First-principles data

LiNiZr2F11 [C2/m] was studied in PBE+U, where its magnetic moment equals 0.13 μB/atom.
Within GGA-PBE, CuVO2 [P63/mmc, no. 194] (P = 3 GPa) is found to have a density of states within about 0.2 eV of the Fermi level of 0.641 states/eV per atom and a spin polarisation near the Fermi level of 96.04 %.